Calculated properties

Formula	Space group	System	Method	Remark	Result	experimental value
Si2Ta2Ti	#127	-	MACE-MPA-0 (machine-learned potential)	-	formation energy -0.63 eV/atom	-
CrIn12	#204	-	DFT (LDA)	not the ground state	density of states within about 0.4 eV of the Fermi level 0.488 states/eV per atom; spin polarisation near the Fermi level -4.48 %; largest spin moment on one atom 3.634 μB	-
Ba2IrPdIn4	Amm2	-	PET-OMat-S (machine-learned potential)	-	lowest optical phonon at the zone centre (negative if imaginary) 51.55 cm⁻¹	-
CdPb3Se4	I-42m	-	DFT (PBEsol)	doubtful	electron effective mass 0.51 m_e	-
Cd4Ge3N8Si	#81	-	LAK	-	electron effective mass 0.20 m_e	-
CrPRu	#62	pressure: 5 GPa	hybrid DFT (HSE06)	-	magnetic moment 0.00 μB/atom	-
Mo4RuTi5	#123	-	MACE-MPA-0 (machine-learned potential)	-	formation energy -0.19 eV/atom	-
Cu4Sc3	#139	biaxially strained by +1.6% in the (001) plane	rev-vdW-DF2	-	density of states within about 0.2 eV of the Fermi level 0.689 states/eV per atom; spin polarisation near the Fermi level 36.51 %; largest spin moment on one atom 0.275 μB	-
CuH4NTe4W	#82	-	rev-vdW-DF2	-	elastic constant C13 12.49 GPa; elastic constant C33 49.99 GPa; elastic constant C44 5.55 GPa; Poisson's ratio (Hill average) 0.331	-
Ba3CaIr2O8	#164	-	hybrid DFT (HSE06)	doubtful	calculated band gap 0.87 eV	-
Cs4O4Rh	#12	-	PBEsol+SOC	-	magnetic moment 0.33 μB/atom	-
cubic strontium titanate	#221	[001], [110] shear strain component = +3%	hybrid DFT (HSE06)	-	mean distance to the nearest neighbour 2.105 Å; shortest distance from Sr to its first shell of neighbours 2.727 Å; longest distance from Sr to its first shell of neighbours 2.786 Å	-
cuprous oxide	#225	-	DFT (LDA)	-	density of states within about 0.2 eV of the Fermi level 1.318 states/eV per atom; mean Fermi velocity 1.155 10⁵ m/s	-
CdMgS2	#156	-	AFQMC	-	cohesive energy 3.416 eV/atom	-
Ca2AuCu4As3	P-4m2	-	hybrid DFT (HSE06)	doubtful: it includes the strain energy of another functional's geometry	formation energy -0.55 eV/atom	-
Al2Cu2IrPtTi2	#115	-	DFT (PBEsol)	-	density of states within about 0.2 eV of the Fermi level 0.628 states/eV per atom	-
Sn5Ge3O8	P4mm	+1.5% biaxial strain in the (001) plane	r2SCAN+rVV10	-	strain normal to the (001) plane -1.105 %	-
CaPb2Br6	R-3m	-	r2SCAN+rVV10	-	volume 34.1 Å³/atom	-
Al5MoNiTi	#25	-	DFT (r2SCAN)	-	volume 14.5 Å³/atom	-
Rh4S3Sb4Se	#146	-	DFT (PBEsol)	-	hole mass (harmonic mean over directions) 0.381 m_e	-
AgNi4Ti	#216	pressure: 10 GPa	PBEsol+DMFT	-	largest lasting moment of a d shell in the paramagnet 0.091 μB; largest instantaneous moment of a d shell 1.631 μB; mass enhancement of the quasiparticles 1.508	-
Ru3Mo2C2N3	R3m	at 16 GPa	AM05	doubtful: the average over energy may be far from the value at the Fermi level itself, and can even change the other way	density of states within about 0.2 eV of the Fermi level 0.482 states/eV per atom	-
Cs6TaNbPo8	P-43m	-	DFT (PBEsol)	-	hole mass (harmonic mean over directions) 0.858 m_e; median energy of the optical transitions 3.574 eV	-
C32H22CuN8O4S4	#1	pressure: 4 GPa	rVV10	-	magnetic moment 0.01 μB/atom	-
C4H8N10O8	#2	-	DFT (LDA)	doubtful	hole mass (harmonic mean over directions) 5.011 m_e	-
MnP-type molybdenum monoarsenide	-	-	DFT (r2SCAN)	-	calculated band gap 0.00 eV	-
gallium oxide	#62	+1.5% [100] uniaxial strain	rev-vdW-DF2	-	calculated band gap 1.33 eV	unstrained Ga2O3 (C2/m): band gap = 4.9 eV (direct)
In2Ni2Pd	#156	-	DFT (PBEsol)	-	bulk modulus 129 GPa	-
Ni3Pt4Sn	#139	antiferromagnetic order between adjacent (110) planes	DFT (PBEsol)	-	volume 13.9 Å³/atom	-
MnFe8Pt3	P2/m	-	hybrid DFT (HSE06)	not the ground state; doubtful	formation energy -0.34 eV/atom	-
Re2V	#227	-	MACE-MPA-0 (machine-learned potential)	-	longitudinal speed of sound in a polycrystal 5.483 km/s; transverse speed of sound in a polycrystal 2.767 km/s; elastic Debye temperature 367.0 K	-
zirconium disulfide	#227	-	DFT (r2SCAN)	-	volume 23.8 Å³/atom	-